Calculated properties

RPBE on rescaled rev-vdW-DF2 geometries predicts that the (112) slab of tetragonal MoSi$_{2}$ with one Ag atom substituted at the Mo site 3.1 Å below its Si-terminated surface (remark: the same calculation in rev-vdW-DF2 missed its lab check on pure metals) has a formation energy of substitutional Ag on the Mo site (referenced to the elemental solids) of 3.18 eV and a seg. energy (ref. like site at depth 5.0 Å, negative favors this site) of -0.55 eV.